First-principles data

Task: estimate the PW91 result for t-ZrO$_{2}$ (+1% uniaxial strain along [001]) (remark: doubtful).
Answer: direction-averaged hole mass m$_{h}$ (harmonic mean) 1.249 mₑ